Task: estimate the DFT-r2SCAN result for Rb10Au4O3 (space group I4/mmm).
Answer: mean atomic volume 34.8 A^3/atom